Simulation summary

Within r²SCAN, FePt (C2/m) is found to have a colour CIELAB (L*) of 81, a colour CIELAB (a*) of 3, a colour CIELAB (b*) of 0.00 and a colour CIELAB (C*) of 3.
the Sr-Pd-In compound SrPdIn6 (P4/mmm) was studied in r²SCAN, where its colour CIELAB (L*) equals 84, its colour CIELAB (a*) equals 1, its colour CIELAB (b*) equals -1 and its colour CIELAB (C*) equals 1.
the Ca-Ag compound CaAg (Cmcm) was studied in r²SCAN, where its colour CIELAB (L*) equals 87, its colour CIELAB (a*) equals 0.00, its colour CIELAB (b*) equals 1 and its colour CIELAB (C*) equals 1.
the Ni-Zn compound Ni3Zn4 (P6_3/m) was studied in r²SCAN, where its colour CIELAB (L*) equals 79, its colour CIELAB (a*) equals 2, its colour CIELAB (b*) equals 11 and its colour CIELAB (C*) equals 11.
LaPtCuSn2 (P4/nmm) was studied in r²SCAN, where its colour CIELAB (L*) equals 75, its colour CIELAB (a*) equals 1, its colour CIELAB (b*) equals 4 and its colour CIELAB (C*) equals 4.
Within r²SCAN, the Y-Sc-Rh compound YScRh2 (P4/mmm) is found to have a colour CIELAB (L*) of 73, a colour CIELAB (a*) of 4, a colour CIELAB (b*) of 19 and a colour CIELAB (C*) of 19.
the cobalt aluminum germanide Co6AlGe (P4/mmm) was studied in r²SCAN, where its colour CIELAB (L*) equals 77, its colour CIELAB (a*) equals 3, its colour CIELAB (b*) equals -3 and its colour CIELAB (C*) equals 4.
Within r²SCAN, Ti6Sb2P (P-62m) is found to have a colour CIELAB (L*) of 76, a colour CIELAB (a*) of 6, a colour CIELAB (b*) of 5 and a colour CIELAB (C*) of 8.